DFT results

According to r²SCAN, iron substituting for gallium paired with magnesium substituting for gallium in GaN (gallium nitride) (charge -1, Cs symmetry, local vibrational mode: the 2nd highest of 3, in a phonon gap) (remark: its lab check passed, but had no case like this) has a ²⁴Mg → ²⁶Mg isotope shift of the harmonic frequency (defect Mg atom substituted) of -6.1 cm-1.